Simulation summary

HSE06 hybrid DFT gives B4Ca2Rh5 in Fmmm (r2SCAN structure, axes a < b < c) a ballistic conductance per unit area across the (111) plane of 0.388 ×10¹⁵ S/m².